DFT results

W impurity at the Σ5 (310)[001] symmetric tilt grain boundary in face-centered cubic Ir, solute on the Ir site 2.3 Å away from the interface plane, boundary area of 0.94 nm² per solute atom / DFT (r2SCAN) (remark: this method missed its lab check) / dopant or impurity segregation energy, bulk Ir substitutional site as zero (negative if trapped) -0.02 eV